Computed values

Formula	System	Theory	Remark	Result
amorphous SiO₂ film surface with an areal OH density of 4.1/nm²	reaction [C2H3O2]* + AlMe3 → Me* + [C2H3O2]AlMe2 (AlMe3 = trimethylaluminium) at a full inhibitor layer of acetic acid (bound by AcOH + OH* → C2H3O2* + H2O; 3.4 per nm²), supercell area 1.45 nm², p_gas = 10 Pa	transition-state theory on rev-vdW-DF2//r²SCAN+rVV10	not checked against measurements; from a constrained structure, not a true saddle; one patch of a glass that a learned potential made; the slab has a lower form; with estimated vibrations	log10 of the net rate per site in s⁻¹, ignoring competing reactions (150 °C) -3.3; log10 of the net rate per site in s⁻¹, ignoring competing reactions (250 °C) -3.0; log10 of the net rate per site in s⁻¹, ignoring competing reactions (350 °C) -2.7
bare TiN(100)	reaction [C2H6N]* + Ru(tmm)(CO)3 → [C2H6N]Ru(tmm)(CO)2* + CO (Ru(tmm)(CO)3 = tricarbonyl(trimethylenemethane)ruthenium) at a full inhibitor layer of bis(dimethylamino)dimethylsilane (bound by SiMe2(NMe2)2 → SiC4H12N* + C2H6N*; 1.1 per nm²), 1.78 nm² cell, gas at 10 Pa	transition-state theory on rev-vdW-DF2//r²SCAN+rVV10	not checked against measurements; its electronic state is in doubt; other bonds change too; with estimated vibrations	log10 of the net rate per site in s⁻¹, ignoring competing reactions (150 °C) -20.1; log10 of the net rate per site in s⁻¹, ignoring competing reactions (250 °C) -16.2; log10 of the net rate per site in s⁻¹, ignoring competing reactions (350 °C) -13.5
amorphous Al₂O₃ film surface with an areal OH density of 7.2/nm²	reaction O-H* + Mo(MeCp)(CO)2(NO) → O-Mo(CO)2(NO)* + MeCpH (Mo(MeCp)(CO)2(NO) = dicarbonyl(methylcyclopentadienyl)(nitrosyl)molybdenum) at a full inhibitor layer of aniline (bound by aniline + OH* → C6H6N* + H2O; 4.5 per nm²), less one molecule per cell,, supercell area 1.11 nm², p_gas = 10 Pa	transition-state theory on rev-vdW-DF2//r²SCAN+rVV10	not checked against measurements; from a constrained structure, not a true saddle; one patch of a glass that a learned potential made; the final products' energy is unknown; the slab has a lower form; with estimated vibrations	log10 of the net rate per site in s⁻¹, ignoring competing reactions (150 °C) -55.2; log10 of the net rate per site in s⁻¹, ignoring competing reactions (250 °C) -45.1; log10 of the net rate per site in s⁻¹, ignoring competing reactions (350 °C) -38.2
W(110) (clean surface)	reaction Hf(NMe2)4 → Hf(NMe2)3* + NMe2* (Hf(NMe2)4 = tetrakis(dimethylamido)hafnium) at a full inhibitor layer of butylphosphonic acid (bound by BuPO3H2 → PC4H10O3* + ½ H2; 5.4 per nm²), less one molecule per cell,, supercell area 1.48 nm², p_gas = 10 Pa	transition-state theory on r²SCAN+rVV10	not checked against measurements; from a constrained structure, not a true saddle; the final products' energy is unknown; the inhibitors move aside, over an unknown barrier; the reference layer relaxed to a lower form; with estimated vibrations	log10 of the net rate per site in s⁻¹, ignoring competing reactions (150 °C) -95.7; log10 of the net rate per site in s⁻¹, ignoring competing reactions (250 °C) -78.8; log10 of the net rate per site in s⁻¹, ignoring competing reactions (350 °C) -67.3
NH₂/NH-terminated amorphous Si₃N₄ (4.3 NH₂/nm², 4.3 NH/nm²)	reaction [C4H7O2]* + MoO2Cl2 → Cl* + [C4H7O2]MoO2Cl at a full inhibitor layer of butanoic acid (bound by nPrCOOH + NH2* → C4H7O2* + NH3; 4.3 per nm²), supercell area 1.16 nm², p_gas = 10 Pa	transition-state theory on optB88-vdW//r²SCAN+rVV10	not checked against measurements; a higher saddle may lie on the way; from a constrained structure, not a true saddle; its edge-sharing tetrahedra may be unusually reactive; one patch of a glass that a learned potential made; other bonds change too; the slab has a lower form; the true top may be higher; with estimated vibrations	log10 of the net rate per site in s⁻¹, ignoring competing reactions (250 °C) -23.3; log10 of the net rate per site in s⁻¹, ignoring competing reactions (400 °C) -18.2; log10 of the net rate per site in s⁻¹, ignoring competing reactions (550 °C) -14.9
Ru(0001) (clean surface)	reaction Hf(NMe2)4 → C8H23HfN4* + H* (by C-H scission; Hf(NMe2)4 = tetrakis(dimethylamido)hafnium) at a full inhibitor layer of trimethoxy(propyl)silane (bound by Si(nPr)(OMe)3 → SiC6H15O3* + ½ H2; 1.9 per nm²), less one molecule per cell,, supercell area 1.57 nm², p_gas = 10 Pa	transition-state theory on optB88-vdW//r²SCAN+rVV10	not checked against measurements; an unconfirmed saddle; assumes that the H is carried off; with estimated vibrations	log10 of the net rate per site in s⁻¹, ignoring competing reactions (150 °C) 4.1; log10 of the net rate per site in s⁻¹, ignoring competing reactions (250 °C) 4.1; log10 of the net rate per site in s⁻¹, ignoring competing reactions (350 °C) 4.0
amorphous HfO2 with 6.7 OH per nm²	reaction O-H* + IMe → O* and (IMe·H)* (IMe = 1,3-dimethylimidazol-2-ylidene), 1.19 nm² cell, gas at 10 Pa	transition-state theory on ωB97M-V//r²SCAN+rVV10	r2SCAN+rVV10 missed its lab check on sticking probabilities; no saddle was found; one patch of a glass that a learned potential made; the product can fall back, so it assumes a further step that takes 1 s	log10 of the net rate per site in s⁻¹, ignoring competing reactions (150 °C) -4.4; log10 of the net rate per site in s⁻¹, ignoring competing reactions (250 °C) -3.5; log10 of the net rate per site in s⁻¹, ignoring competing reactions (350 °C) -3.3; log10 of the net rate per site in s⁻¹, ignoring competing reactions (450 °C) -4.5